| Compound | Case | Functional | Remark | Vertical level above valence band of Si0.75Ge0.25 (charge 0 to -1) [eV] | Relaxation energy after the vertical transition (charge 0 to -1) [eV] | Vertical level above valence band of Si0.75Ge0.25 (charge -1 to 0) [eV] | Relaxation energy after the vertical transition (charge -1 to 0) [eV] | Mass-weighted displacement ΔQ between the charge states (0/-1) [amu^½ Å] |
|---|---|---|---|---|---|---|---|---|
| a Si dangling bond (backed by two Si and one Ge) near the interface of nitrided SiO2 on Si0.75Ge0.25(110) strained to Si | 0.7 Å into the Si0.75Ge0.25 from interface 1 | DFT-HSE06 | one site in one model; this method failed its lab check on Si and SiC | 1.06 | 0.38 | 0.26 | 0.42 | 3.1 |